Computed values

The reaction O-H* + AlMe3 → O-AlMe2* + CH4 (first ligand exchange) on hydroxylated α-Al2O3(0001), with 15.3 bridging OH per nm² (1.37 nm² cell) was studied in rev-vdW-DF2//r2SCAN+rVV10 (remark: not checked against measurements), where its binding energy before reaction (negative if bound) equals -1.49 eV, its energy of reaction between isolated reactants and isolated products equals -2.36 eV, its reaction energy excluding product desorption (separated reactants to adsorbed products) equals -2.56 eV and its energy cost of desorbing the gaseous product from the surface equals 0.20 eV. Within transition-state theory on PBE0-D3(BJ), the gas-phase reaction AlH2(OiPr) → AlH2(OH) + propene (remark: not checked against measurements) is found to have a common logarithm of the unimolecular rate coefficient in the high-pressure limit (s⁻¹), 200 °C of -14.4, a common logarithm of the unimolecular rate coefficient in the high-pressure limit (s⁻¹), 300 °C of -9.5 and a common logarithm of the unimolecular rate coefficient in the high-pressure limit (s⁻¹), 400 °C of -5.9. Within HSE06, interstitial Au (Au_{i}) diffusion in wurtzite aluminium nitride (path: the lowest for long-range travel within one plane, charge -1) (remark: a rival form or path lies close; not checked against measurements) is found to have a lowest principal value of the migration dipole tensor, P_saddle − ⟨P_ground⟩ with the ground state averaged over its orientations (positive when it dilates the lattice) of 0.1 eV, a ΔP2 (ΔP1 ≤ ΔP2 ≤ ΔP3), principal values of the saddle-point elastic dipole minus the orientation-averaged ground-state dipole, positive = expansive of 4.0 eV and a ΔP_max, largest principal elastic dipole of the transition state after subtracting the orientation-averaged ground-state dipole (positive for dilatation of the crystal) of 6.9 eV. Within r2SCAN+rVV10, AlN (wurtzite), Mg content 16.7% and Hf content 16.7% of cation sites ((0001) film, biaxial strain ε = -1%, one quasi-random cation arrangement in an Al32Mg8Hf8N48 cell) (remark: not checked against measurements) is found to have a lattice constant a of 3.203 Å and a c of 5.083 Å.